First-principles data

Task: estimate the HSE06 result for a S dopant on an O site in ZnGaInO4 in P2/m, No. 10 (Ga and Zn ordered in rows, charge +3, spin 1/2, on the O site with 3 In and 1 Zn at a mean 2.12 Å, about C1 symmetry, nucleus: In with 6 O at 2.13 to 2.23 Å, 3.42 Å from the atom with the most spin) (remark: this charge is never the stable one; the isotropic part lacks core polarization).
Answer: principal ¹¹⁵In hyperfine value (smallest in size) -54.4 MHz, principal ¹¹⁵In hyperfine value (middle in size) -55.3 MHz and principal ¹¹⁵In hyperfine value (largest in size) -58.9 MHz

Task: estimate the HSE06 result for Ti on In's site next to interstitial O in bixbyite In2O3 in Ia-3 (charge 0, spin 1/2, on the In site with 6 O at a mean 2.19 Å, about C1 symmetry, nucleus: In with 6 O at 2.12 to 2.27 Å, 2.64 Å from the atom with the most spin) (remark: this charge is never the stable one; the isotropic part lacks core polarization).
Answer: principal ¹¹⁵In hyperfine value (smallest in size) -61.9 MHz, principal ¹¹⁵In hyperfine value (middle in size) -66.7 MHz and principal ¹¹⁵In hyperfine value (largest in size) -67.4 MHz

Q: What does HSE06 give for the In–vacancy complex (In_Hf–V_O) in monoclinic HfO2 (charge +2, spin 1/2, on the O site with 3 Hf at a mean 2.08 Å, about C1 symmetry, nucleus: In with 6 O at 2.09 to 2.22 Å, part of the defect, 2.2 Å from the atom with the most spin) (remark: the isotropic part lacks core polarization)?
A: The principal ¹¹⁵In hyperfine value (smallest in size) is -122 MHz, the principal ¹¹⁵In hyperfine value (middle in size) is -127 MHz and the principal ¹¹⁵In hyperfine value (largest in size) is -131 MHz.

Q: What does HSE06 give for In on Si's site next to Zn on Si's site in diamond cubic Si in Fd-3m (charge 0, spin 1/2, about Cs symmetry, nucleus: In with 3 Si at 2.52 to 2.54 Å and 1 Zn at 2.89 Å, part of the defect, 3.94 Å from the atom with the most spin) (remark: the cell is far too small for this state; the isotropic part lacks core polarization)?
A: The principal ¹¹⁵In hyperfine value (smallest in size) is -31.5 MHz, the principal ¹¹⁵In hyperfine value (middle in size) is -79.8 MHz and the principal ¹¹⁵In hyperfine value (largest in size) is -95.2 MHz.